Calculated properties

Q: What does hybrid DFT (HSE06) give for charge-compensated Y/Sc co-doped polar orthorhombic ZrO2 (Pca2_1) with Y on 6.25% and Sc on 6.25% of cation sites and vacancies on 3.12% of O sites (stress-free, one quasi-random Zr28Y2Sc2O62 cell) (remark: not checked against measurements; a more distorted form of the stress-free polar phase is lower)?
A: The Hill bulk modulus is 201 GPa and the Hill shear modulus is 91 GPa.

Task: estimate the ωB97X-D3(BJ) result for the gas-phase reaction MoO2Br2 + SiF(OH)(OSiH3)2 → MoO2(OSiF(OSiH3)2)Br + HBr (second reactant: a molecular model of a silanol beside a fluoride; surface modeled: silica).
Answer: reaction entropy at 298 K and 1 bar -57.8 J/(mol K) and zero-point contribution to the reaction enthalpy -8.0 kJ/mol

Q: What does a collision-limit estimate on CCSD(T)//PBE0-D3(BJ) give for the gas-phase reaction VFCl3 → VCl3 + F (remark: not checked against measurements; the program warned about an electronic state)?
A: The log10 of an upper bound on the high-pressure rate constant in s⁻¹ (200 °C) is -33.3, the log10 of an upper bound on the high-pressure rate constant in s⁻¹ (300 °C) is -24.6 and the log10 of an upper bound on the high-pressure rate constant in s⁻¹ (400 °C) is -18.4.

Task: estimate the CCSD(T)//ωB97X-D3(BJ) result for the gas-phase ion-pair formation e⁻ + TiCl(NMe2) → Ti(NMe2)⁺ + Cl⁻ + e⁻ (remark: not checked against measurements).
Answer: thermochemical threshold energy at 0 K 7.63 eV

Q: What does ωB97X-D3(BJ) give for gaseous Ni(CO)3(NCMe)⁻ (doublet, in loosely held pieces, anion of: (acetonitrile)tricarbonylnickel)?
A: The zero-point energy is 1.883 eV.

Task: estimate the r2SCAN+rVV10 result for monoclinic (P21/c) HfO2 where Y occupies 3.12% of the cation sites and F occupies 1.56% of the anion sites (stress-free, one quasi-random Hf31YO63F cell) (remark: not checked against measurements).
Answer: energy relative to the polar Pca21 phase -40.7 meV per formula unit

Task: estimate the harmonic transition-state theory on RPBE//rev-vdW-DF2 result for the reaction Si2Cl6* → 2 SiCl3* on Si-terminated PtSi(011) (axes b < a < c) (remark: DFT didn't follow the whole path; the reactant is unbound in this method, so this means little).
Answer: log10 of the forward rate constant in s⁻¹ (200 °C) 2.5, log10 of the forward rate constant in s⁻¹ (300 °C) 4.2 and log10 of the forward rate constant in s⁻¹ (400 °C) 5.4

Q: What does DD-RSH-CAM give for Br on O's site in anatase TiO2 in I41/amd?
A: The distance from the Br atom to its nearest neighbour, Ti (charge +1) is 2.40 Å, the displacement of the Br atom from the lattice site (charge +1) is 0.78 Å, the distance from the Br atom to its nearest neighbour, Ti (charge 0) is 2.40 Å and the displacement of the Br atom from the lattice site (charge 0) is 0.76 Å.

Task: estimate the optB88-vdW//r2SCAN+rVV10 result for the reaction [C5H4N]* + Ru(EtCp)2 → EtCp* + [C5H4N]Ru(EtCp)* (Ru(EtCp)2 = bis(ethylcyclopentadienyl)ruthenium) at a full inhibitor layer of pyridine (bound by pyridine → C5H4N* + ½ H2; 4.5 per nm²), less one molecule per cell, on clean (100) surface of TiN (1.78 nm² cell) (remark: not checked against measurements; a structure isn't fully relaxed; from a constrained structure, not a true saddle; its electronic state is in doubt).
Answer: activation barrier (from the adsorbed state) 5.96 eV

Q: What does RPBE + transition-state theory with r2SCAN vibrations give for Ti_Al–V_Al defect complex in orthorhombic Al2Ti in Cmmm, orthorhombic (with the a axis shorter than b) (remark: the same calculation in r2SCAN missed its lab check on diffusion in compounds; uses lower magnetic states in which it wasn't relaxed)?
A: The log10 of the defect's own diffusion coefficient in cm²/s at 300 °C (along b) is -16.4.

Task: estimate the rev-vdW-DF2//r2SCAN+rVV10 result for the reaction OH* + BuSH → SBu* + H2O (BuSH = butanethiol) on (0001)-oriented 4H-SiC whose topmost Si atoms each carry one OH (0.98 nm² cell) (remark: r2SCAN+rVV10 missed its lab check on barriers; a higher saddle may lie on the way; on the hexagonally stacked one of this polytype's two terraces).
Answer: activation barrier (from the adsorbed state) 3.06 eV and transition-state energy (relative to the separated reactants) 2.61 eV

Task: estimate the DD-r2SCAN result for Hg on Si's site in alpha-quartz SiO2 in P3221 (net spin 0 μB at charge 0 and 1 μB at charge -1, in a metastable form at charge 0) (remark: a lower electronic state was found; other motions may carry the capture; one vibration describes it poorly; such barriers missed their lab check, and real ones can be far lower).
Answer: Marcus capture barrier (hole capture at charge -1) 0.25 eV